## NiPt (100) surface (C2/m, no. 12), 17.4 Å thick film
PBE results
magnetic moment per atom: 0.6 μB per atom

## NaLiC2 (C2)
rev-vdW-DF2 results
computed widest DOS gap near the Fermi level EF: 3.427 eV
computed occupied-unoccupied gap: 3.427 eV

## ordered W₀.₅Mo₀.₅Si₂ (Cmme, no. 67), neutral antisite tungsten on the molybdenum sublattice, 36-atom supercell
r²SCAN results
DOS within ~0.4 eV of EF: 0.097 states/eV per atom

## Si₃GeSn₂ (112̄0) surface (P3m1, no. 156), 8.2 Å thick hydrogen-passivated film
WC results
ionisation energy: 4.4 eV

## ordered Ga₀.₅Al₀.₅N (P3m1, no. 156), substitutional lead impurity at the gallium site, 1/9 substitution
RPBE results
computed widest DOS gap near the Fermi level EF: 1.513 eV
computed occupied-unoccupied gap: 0.000 eV

## Na3PS4 (I-43m), (001) surface, 6.9 Å film
PBEsol results
ionisation energy: 5.9 eV

## Sb2SeTe2 (R3m), sheet, 1 layer
PBE+D3(BJ) results
remark: doubtful
electron affinity χ: 4.6 eV

## ordered Ge₀.₅Si₀.₅O₂ (C222₁, no. 20), neutral antisite germanium on the silicon sublattice, 24-atom cell, μi = μi(pure element)
LDA results
remark: doubtful: it includes the strain energy of another functional's geometry
formation energy E_f: 3.8 eV

## Ge2SSe (P21/m), sheet, 3 layers
LDA results
remark: doubtful
electron effective mass: 0.31 m₀

## MnPS3 (C2/m)
LDA results
remark: not the ground state
magnetic moment per atom: 1.0 μB per atom

## NaI, (110) film, about 11 Å thick, with Ag for the outermost Na
PBEsol+D3(BJ) results
electron affinity χ: 4.3 eV

## W₄Mo₂Ir₃Ag₃ (Pm, no. 6), neutral molybdenum vacancy (next to 4 Ag, 4 Ir, 1 Mo and 3 W), 24-atom cell, μi = μi(pure element)
r²SCAN results
formation energy E_f: 1.7 eV

## alpha-VSO₅
PBEsol results
largest local spin magnetic moment μ_spin: 0.667 μB

## FeNi (Pm3̄m, no. 221)
PBEsol results
density: 8.618 g/cc
mean nearest-neighbour distance: 2.429 angstrom
mean bond length at the Fe site for 8-fold coordination: 2.429 angstrom
mean bond length at the Ni site for 8-fold coordination: 2.429 angstrom
experimental value: FeNi (tetrataenite, P4/mmm): density = 8.28 g/cm³

## ordered Ga₂.₅Al₀.₅N₂P (P3m1, no. 156), neutral nitrogen interstitial, 36-atom supercell
PBE results
maximum atomic displacement in the host lattice: 0.553 angstrom

## YSc4AlN6 (C2/m)
PBE results
remark: doubtful: the gap is so narrow that the bands may be inverted
hole effective mass (harmonic mean over directions): 0.386 m₀

## ordered RbCl₀.₅Br₀.₅ (110) surface (P4/mmm, no. 123), 11.6 Å thick film
PBE0@PBE results
electron affinity χ: 0.9 eV

## AgAl₃ (100) surface (C2/m, no. 12), 9.6 Å thick film
PBE results
work function φ: 4.1 eV

## ordered Al₀.₄In₀.₄Ga₀.₂P₀.₆As₀.₄ (Pm, no. 6)
HSE06+D3(BJ) results
computed band gap Eg: 1.5 eV

## In₂AlNP₂ (P3m1, no. 156)
PBEsol results
polycrystalline shear modulus in the Voigt-Reuss-Hill approximation: 36.75 GPa
Young's modulus (Voigt–Reuss–Hill average): 96.54 GPa
C11: 139.7 GPa
C12: 59.49 GPa
C13: 53.18 GPa
C33: 166.5 GPa

## ZrO₂ (Ccce, no. 68), substitutional bismuth impurity at the zirconium site, 1-in-8 doping, with +2% equibiaxial strain parallel to (110)
LDA results
remark: doubtful: it includes the strain energy of another functional's geometry
substitution energy E_sub: 8.4 eV

## 2H-MoTe₂ (P6₃/mmc, no. 194), substitutional antimony impurity at the tellurium site, 1/16 substitution
rev-vdW-DF2 results
unit-cell parameter a: 3.547 angstrom
lattice constant c: 13.71 angstrom
avg. dopant–NN distance (3 neighbors): 2.749 angstrom
relative change in volume per atom: -1.770 %

## Ti (P6/mmm), (10-10) surface, 12.9 Å film
r²SCAN results
work function φ: 3.6 eV
experimental value: Ti (P63/mmc): work function = 4.1 eV (polycrystal, preferred literature value)

## CrB-type YSi (100) surface (Cmcm, no. 63), 4.3 Å thick film
PBE results
DOS within ~0.2 eV of EF: 0.663 states/eV per atom

## Ir₂PtNiSi₄ (Pm, no. 6), substitutional ruthenium impurity at the iridium site (next to 2 Ir, 2 Ni and 6 Si), 1/8 substitution
PBEsol results
DOS within ~0.4 eV of EF: 0.251 states/eV per atom

## MnCo₂ (0001) surface (P3̄m1, no. 164), 5.9 Å thick film
r²SCAN results
remark: doubtful: it includes the strain energy of another functional's geometry
surface energy: 2.4 J/m2

## Mn2AsPS6, sheet
PBEsol results
largest local spin magnetic moment μ_spin: 1.936 μB

## ordered Ga₀.₇₅Al₀.₂₅As (010) surface (Cm, no. 8), 8.2 Å thick film
PET-MAD-S 1.6 (machine-learned potential) results
surface energy: 0.7 J/m2

## In₆Se₅S (Cm, no. 8), 2D sheet, 1-layer slab
vdW-DF-cx results
electron affinity χ: 4.4 eV

## VMoN₂ (101̄0) surface (P3̄m1, no. 164), 9.7 Å thick film
LDA results
DOS within ~0.2 eV of EF: 0.499 states/eV per atom

## Ti3Pd5 (P4/mmm), (110) surface, 4.7 Å film
PET-OMAD-S (machine-learned potential) results
surface energy: 1.6 J/m2

## AgBiOTe (100) surface (P4/nmm, no. 129), 4.1 Å thick film
PBE results
ionisation energy: 4.3 eV